DFT results

unsupported 6-cation-layer ZrO₂ (001) slab cleaved from the centrosymmetric orthorhombic Pbcn phase, orientation given for a 5.0 × 5.6 × 5.2 Å bulk cell, each surface carrying 1 adsorbed H₂O per 28 Å² | one-shot HSE06 on r2SCAN+rVV10 orbitals and geometries (remark: the same calculation in r2SCAN+rVV10 missed its lab check; the Pbcn crystal isn't quite a minimum; it may have no barrier to the lower form; rough, as the bare film leaves this phase; only metastable) | reaction energy per H₂O taken up by the bare film (negative if exothermic): -1.262 eV
Pca2_1 HfO₂ (001) slab in vacuum (6 cation layers), polar axis along c, uptake of 2 H₂O per face per 26 Å² cell, face polarity as cut | r2SCAN on r2SCAN+rVV10 geometries (remark: the same calculation in r2SCAN+rVV10 missed its lab check; the film left that phase as it relaxed, and what it became depends on the search; rough, as the bare film leaves this phase) | reaction energy per H₂O taken up by the bare film (negative if exothermic): -1.408 eV
Pca2_1 Hf₀.₅Zr₀.₅O₂ (011) slab in vacuum (8 cation layers), polar axis along c, alternating Hf and Zr planes, 1 H₂O adsorbed on each surface and 1 H⁺ transferred from the positive to the negative surface per 37 Å² cell | r2SCAN on r2SCAN+rVV10 geometries (remark: not checked against measurements; rough, as the bare film leaves this phase) | H₂O adsorption energy per cell relative to the bare film (negative = favorable): -2.652 eV